DFT results

* single Cd atom on suspended single-layer 1H-WSe2 with one V_Se in the top face, where it lands from above, in a periodic sheet of 80 atoms: r2SCAN+rVV10 highest occupied molecular orbital (HOMO) energy with respect to the vacuum on the atom's side of the sheet -4.68 eV, LUMO energy relative to the vacuum level on the atom's side -4.02 eV
* one Au atom adsorbed on 6% biaxially tensile-strained free-standing pristine monolayer 1H-WSe2, where it lands, in a periodic sheet of 81 atoms: r2SCAN+rVV10 highest occupied molecular orbital (HOMO) energy with respect to the vacuum on the atom's side of the sheet -5.04 eV, LUMO energy relative to the vacuum level on the atom's side -4.62 eV
* one Li atom on substrate-free monolayer 1H-WS2 with a W-centred vacancy including three of its first-shell S atoms (cut from the top face), where it lands from above, in a periodic sheet of 77 atoms: r2SCAN+rVV10 highest occupied molecular orbital (HOMO) energy with respect to the vacuum on the atom's side of the sheet -5.08 eV, LUMO energy relative to the vacuum level on the atom's side -4.72 eV
* single Pd atom on freestanding pristine monolayer PtSe2 in the 1T phase, where it lands, in a periodic sheet of 48 atoms: HSE06+rVV10 on r2SCAN+rVV10 geometries highest occupied molecular orbital (HOMO) energy with respect to the vacuum on the atom's side of the sheet -5.61 eV, LUMO energy relative to the vacuum level on the atom's side -4.29 eV
* one Mo atom on free-standing monolayer 1H-MoSe2 with two Se vacancies, one in each face and as close as they can be, where it lands, in a periodic sheet of 79 atoms: HSE06+rVV10 on r2SCAN+rVV10 geometries highest occupied molecular orbital (HOMO) energy with respect to the vacuum on the atom's side of the sheet -5.28 eV, LUMO energy relative to the vacuum level on the atom's side -4.11 eV
* single Cd atom on freestanding pristine monolayer PtSe2 in the 1T phase, where it lands, in a periodic sheet of 48 atoms: r2SCAN+rVV10 highest occupied molecular orbital (HOMO) energy with respect to the vacuum on the atom's side of the sheet -5.25 eV, LUMO energy relative to the vacuum level on the atom's side -4.10 eV
* Rh adatom on freestanding 1H-MoS2 (monolayer) with a triple S-column vacancy around one ring, where it lands, in a periodic sheet of 75 atoms: HSE06+rVV10 on r2SCAN+rVV10 geometries highest occupied molecular orbital (HOMO) energy with respect to the vacuum on the atom's side of the sheet -5.98 eV, LUMO energy relative to the vacuum level on the atom's side -5.15 eV
* one Ir atom adsorbed on 4% biaxially tensile-strained free-standing pristine monolayer 1H-MoS2, where it lands, in a periodic sheet of 81 atoms: HSE06+rVV10 on r2SCAN+rVV10 geometries highest occupied molecular orbital (HOMO) energy with respect to the vacuum on the atom's side of the sheet -5.88 eV, LUMO energy relative to the vacuum level on the atom's side -5.00 eV
* one Cu atom on free-standing monolayer 1H-MoS2 with one S vacancy in the upper face, at 2% biaxial tension, where it lands from above, in a periodic sheet of 80 atoms: r2SCAN+rVV10 highest occupied molecular orbital (HOMO) energy with respect to the vacuum on the atom's side of the sheet -5.35 eV, LUMO energy relative to the vacuum level on the atom's side -5.01 eV
* one Ir atom on substrate-free monolayer 1H-WS2 with a W-centred vacancy including three of its first-shell S atoms (cut from the top face), where it lands from above, in a periodic sheet of 77 atoms: HSE06+rVV10 on r2SCAN+rVV10 geometries highest occupied molecular orbital (HOMO) energy with respect to the vacuum on the atom's side of the sheet -5.84 eV, LUMO energy relative to the vacuum level on the atom's side -5.17 eV
* lone Al adatom on a suspended h-BN sheet, one layer thick, with a tetravacancy of one N and its three neighbours, its 6 edge atoms replaced by O, where it lands, in a periodic sheet of 68 atoms: HSE06+rVV10 on r2SCAN+rVV10 geometries highest occupied molecular orbital (HOMO) energy with respect to the vacuum on the atom's side of the sheet -2.68 eV, LUMO energy relative to the vacuum level on the atom's side -1.45 eV
* lone Pt adatom on a suspended h-BN sheet, one layer thick, with a tetravacancy of one N and its three neighbours, its 6 edge atoms replaced by O, where it lands, in a periodic sheet of 68 atoms: HSE06+rVV10 on r2SCAN+rVV10 geometries highest occupied molecular orbital (HOMO) energy with respect to the vacuum on the atom's side of the sheet -5.67 eV, LUMO energy relative to the vacuum level on the atom's side -3.03 eV